Calculated properties

Pt3Ni5GeSi3 (Pm, #6), neutral oxygen interstitial, 24-atom cell | LDA | DOS near E_F (about ±0.4 eV): 0.317 states/eV per atom
Ta2RhAl3 (P6_3/mmc, #194), vanadium atom occupying a tantalum lattice site, 1 in 12 | r²SCAN+SOC | DOS near E_F (about ±0.4 eV): 0.571 states/eV per atom
LaPt3B (Pm, #6), neutral missing platinum atom (12-fold site), 30-atom cell | r²SCAN+SOC | DOS near E_F (about ±0.4 eV): 0.239 states/eV per atom
Li2PdSb (F-43m), neutral Li vacancy (next to 4 Li and 4 Sb), 32-atom cell, from the pure elements | vdW-DF3-opt1 (remark: doubtful: it includes the strain energy of another functional's geometry) | E_form: 0.99 eV
AsS2 (C2), sheet, 1 layer | r²SCAN+D3(BJ)-ATM | electron affinity: 3.39 eV
InGa2Al4P7 (Imm2, #44), neutral missing gallium atom (site 1 of 2), 28-atom cell, from the pure elements | N12 (remark: doubtful: it includes the strain energy of another functional's geometry) | E_form: 3.66 eV
Hf2TiCrN4 (I-4m2, #119), neutral missing chromium atom, 32-atom cell | HSE06 | DOS near E_F (about ±0.4 eV): 0.208 states/eV per atom | degree of spin polarisation around E_F: 0.90 % | max. atomic spin moment m_s: 2.988 μ_B
Cs3H2F (P-3m1, #164), neutral missing cesium atom (next to 6 H), 24-atom cell, from the pure elements | r2SCAN | E_form: 3.21 eV
ZrW2MoN2(110) surface (P4mm, #99), 8.5 Å film | HSE12+SOC | DOS near E_F (about ±0.2 eV): 0.388 states/eV per atom
LaIrGe (P2_13, #198) | PET-MAD-S 1.6 (machine-learned potential) | minimum optical phonon frequency ω_min at the Γ point (imaginary modes negative): 32.20 cm-1
CaVAs2O8(100) surface (C2/m, #12), 12.0 Å film | r2SCAN | vacuum work function: 6.80 eV
Co2Pt2Cu (Imm2, #44) | PBEsol (remark: without LO-TO splitting) | ω_max(Γ): 253 cm-1